DFT results

* amorphous HfO2 with 6.7 OH per 100 Å² of surface, RuO4 adsorbed, surface cell area 1.19 nm²: HSE06-D3(BJ)//r2SCAN+rVV10 (remark: not checked against measurements; a structure isn't fully relaxed; one patch of a glass that a learned potential made) E_ads of the molecule (negative = bound) -0.76 eV